Simulation summary

[LDA] Mg2ZnCd3Se2Te4 [C2]: effective mass of electrons = 0.08 m0
[r2SCAN+D3(BJ)] Hf2ZrSSe5 [P3m1]: effective mass of electrons = 0.52 m0